added carbon atom in amorphous W2C, averaged over supercells, no ZPE correction by RPBE on rescaled r²SCAN geometries (remark: not checked against measurements; a learned potential made the glass) → solution energy at the most stable site per atom, relative to diamond -0.15 eV
added oxygen atom in amorphous TiN, single cell, lowest-energy site, Ti neighbors at 1.94, 1.94 and 2.01 Å, no ZPE by r²SCAN (remark: not checked against measurements; the glass itself settled at a site, which makes this unsure; a most stable site has a host atom moved to another place, and a lower one may have been missed; a learned potential made the glass) → ΔE_sol per atom from triplet O2(g) at the lowest-energy site -5.37 eV
an extra Ar atom in amorphous Ta36Si14N50, in one cell, at the most stable site, with nearby atoms N 2.59, N 2.64, N 2.68, N 2.70, Ta 2.85, Si 2.87, N 2.88, N 2.90, Ta 2.93, N 2.95, Si 2.97, Ta 3.12, Ta 3.16, Ta 3.41 Å away, without zero-point energy by RPBE on rescaled r²SCAN geometries (remark: not checked against measurements; the glass itself settled at a site, which makes this unsure; a learned potential made the glass) → lowest solution energy per atom vs. Ar gas 3.45 eV
an extra S atom in amorphous Ti35Si22N43, in one cell, at the most stable site, with nearby atoms Ti 2.43, Ti 2.55, Ti 2.58, Ti 2.61 Å away, without zero-point energy by RPBE on rescaled r²SCAN geometries (remark: not checked against measurements; a site's energy may be too low, if the glass itself settled; a learned potential made the glass) → ΔE_sol per atom from triplet S2(g) at the lowest-energy site -2.42 eV
an extra F atom in amorphous Ir45Ta55, mean over cells, without zero-point energy by r²SCAN (remark: not checked against measurements; a site's energy may be too low, if the glass itself settled; a most stable site has a host atom moved to another place, and a lower one may have been missed; the search's rougher settings may have chosen the wrong site or path; a learned potential made the glass) → E_sol (most stable site, per atom, vs. F2 gas) -2.86 eV
added boron atom in amorphous Ti60Ni40, in one cell, at the most stable site, with nearby atoms Ni 1.97, Ni 2.08, Ni 2.13, Ti 2.25, Ti 2.30, Ti 2.31, Ti 2.36, Ti 2.43 Å away, without zero-point energy by r²SCAN (remark: not checked against measurements; a learned potential made the glass) → solution energy at the most stable site per atom, relative to α-rhombohedral B -1.14 eV
added fluorine atom in amorphous Ta50N32O18, averaged over supercells, no ZPE correction by PBEsol on rescaled r²SCAN geometries (remark: not checked against measurements; a site's energy may be too low, if the glass itself settled; a cell of the glass isn't fully settled; a most stable site has a host atom moved to another place, and a lower one may have been missed; a learned potential made the glass) → E_sol (most stable site, per atom, vs. F2 gas) -4.22 eV
an extra He atom in amorphous Ta4N5, in one cell, at the most stable site, with nearby atoms N 2.29, N 2.32, N 2.42, N 2.46, N 2.48, N 2.49, Ta 2.63, Ta 2.67, Ta 2.79, Ta 2.81, Ta 3.10, Ta 3.23, Ta 3.23 Å away, without zero-point energy by RPBE on rescaled r²SCAN geometries (remark: not checked against measurements; a cell of the glass isn't fully settled; a learned potential made the glass) → lowest solution energy per atom vs. He gas 1.05 eV
an extra Br atom in amorphous Ti35Si22N43, in one cell, at the most stable site, with nearby atoms Ti 2.62, Ti 2.72, Ti 2.74 Å away, without zero-point energy by PBEsol on rescaled r²SCAN geometries (remark: not checked against measurements; a site's energy may be too low, if the glass itself settled; a most stable site has a host atom moved to another place, and a lower one may have been missed; a learned potential made the glass) → E_sol (most stable site, per atom, vs. Br2 gas) -2.63 eV
added carbon atom in amorphous Ru72B28, single model cell, deepest site, distances to Ru of 2.01, 2.02, 2.04, 2.08, 2.09, 2.28 Å, excluding zero-point vibrations by RPBE on rescaled r²SCAN geometries (remark: not checked against measurements; a learned potential made the glass) → solution energy at the most stable site per atom, relative to diamond 0.26 eV
an extra N atom in amorphous Ir45Ta55, mean over cells, without zero-point energy by RPBE on rescaled r²SCAN geometries (remark: not checked against measurements; a learned potential made the glass) → E_sol (most stable site, per atom, vs. N2 gas) -1.99 eV
added carbon atom in amorphous Ir45Ta55, single model cell, deepest site, distances to Ta of 2.09, 2.11, 2.16, 2.20, 2.27, 2.34 Å, excluding zero-point vibrations by PBEsol on rescaled r²SCAN geometries (remark: not checked against measurements; a learned potential made the glass) → solution energy at the most stable site per atom, relative to diamond -0.86 eV
an extra He atom in amorphous Ru50Ta50, mean over cells, without zero-point energy by r²SCAN (remark: not checked against measurements; a site's energy may be too low, if the glass itself settled; a learned potential made the glass) → lowest solution energy per atom vs. He gas 2.69 eV
added bromine atom in amorphous W2N, in one cell, at the most stable site, with nearby atoms W 2.59, W 2.59, N 2.84, N 2.90, N 2.95, N 2.96, W 2.97 Å away, without zero-point energy by PBEsol on rescaled r²SCAN geometries (remark: not checked against measurements; the glass itself settled at a site, which makes this unsure; a most stable site has a host atom moved to another place, and a lower one may have been missed; a learned potential made the glass) → E_sol (most stable site, per atom, vs. Br2 gas) 0.96 eV
added oxygen atom in amorphous NbN, one simulated sample, most stable site, local environment of Nb at 2.16, 2.20, 2.25 and 2.33 Å, neglecting zero-point motion by PBEsol on rescaled r²SCAN geometries (remark: not checked against measurements; a learned potential made the glass) → ΔE_sol per atom from triplet O2(g) at the lowest-energy site -4.12 eV
added fluorine atom in amorphous W36Si14N50, single cell, most stable site, neighbours Si 1.62, Si 2.47, N 2.53 Å, no ZPE by RPBE on rescaled r²SCAN geometries (remark: not checked against measurements; the glass itself settled at a site, which makes this unsure; a most stable site has a host atom moved to another place, and a lower one may have been missed; a learned potential made the glass) → E_sol (most stable site, per atom, vs. F2 gas) -3.94 eV
added carbon atom in amorphous Ta4N, single model cell, deepest site, distances to Ta of 2.16, 2.18, 2.19, 2.22, 2.25, 2.28 Å, excluding zero-point vibrations by PBEsol on rescaled r²SCAN geometries (remark: not checked against measurements; a cell of the glass isn't fully settled; a most stable site has a host atom moved to another place, and a lower one may have been missed; a learned potential made the glass) → solution energy at the most stable site per atom, relative to diamond -1.52 eV
an extra C atom in amorphous Ta50N32O18, in one cell, at the most stable site, with nearby atoms Ta 2.18, Ta 2.19, Ta 2.21, Ta 2.27, Ta 2.27, Ta 2.35 Å away, without zero-point energy by r²SCAN (remark: not checked against measurements; a cell of the glass isn't fully settled; a most stable site has a host atom moved to another place, and a lower one may have been missed; a learned potential made the glass) → solution energy at the most stable site per atom, relative to diamond -1.27 eV
added chlorine atom in amorphous Ta50N32O18, averaged over supercells, no ZPE correction by RPBE on rescaled r²SCAN geometries (remark: not checked against measurements; a cell of the glass isn't fully settled; a most stable site has a host atom moved to another place, and a lower one may have been missed; a learned potential made the glass) → E_sol (most stable site, per atom, vs. Cl2 gas) -0.96 eV
added helium atom in amorphous MoN, averaged over supercells, no ZPE correction by r²SCAN (remark: not checked against measurements; a learned potential made the glass) → lowest solution energy per atom vs. He gas 0.95 eV
added carbon atom in amorphous Ti35Al15N50, in one cell, at the most stable site, with nearby atoms Al 1.91, Ti 2.04, Ti 2.07, Ti 2.14, Ti 2.32 Å away, without zero-point energy by RPBE on rescaled r²SCAN geometries (remark: not checked against measurements; a site's energy may be too low, if the glass itself settled; a most stable site has a host atom moved to another place, and a lower one may have been missed; a learned potential made the glass) → solution energy at the most stable site per atom, relative to diamond -0.25 eV
added boron atom in amorphous WSi2, in one cell, at the most stable site, with nearby atoms Si 1.99, Si 2.03, Si 2.04, Si 2.14, W 2.27, W 2.29 Å away, without zero-point energy by PBEsol on rescaled r²SCAN geometries (remark: not checked against measurements; the glass itself settled at a site, which makes this unsure; a learned potential made the glass) → solution energy at the most stable site per atom, relative to α-rhombohedral B 0.09 eV
added hydrogen atom in amorphous Ru80P20, single cell, lowest-energy site, Ru neighbors at 1.74, 1.83 and 2.11 Å, no ZPE by r²SCAN (remark: this method missed its lab check on diffusion barriers; a learned potential made the glass) → E_sol (most stable site, per atom, vs. H2 gas) -0.09 eV
added argon atom in amorphous WN, in one cell, at the most stable site, with nearby atoms W 2.54, N 2.64, N 2.68, N 2.69, W 3.02, W 3.19 Å away, without zero-point energy by r²SCAN (remark: not checked against measurements; a most stable site has a host atom moved to another place, and a lower one may have been missed; a learned potential made the glass) → lowest solution energy per atom vs. Ar gas 2.89 eV